Within HSE06 with spin–orbit coupling, valence-band holes in Sc₂Ba₃O₅Se in #123 is found to have a Seebeck coefficient at 600 K (doping 1e+18 per cm³) of 618 μV/K, a Seebeck coefficient at 600 K (doping 1e+19 per cm³) of 420 μV/K, a Seebeck coefficient at 600 K (doping 1e+20 per cm³) of 230 μV/K and a Seebeck coefficient at 600 K (doping 1e+21 per cm³) of 108 μV/K.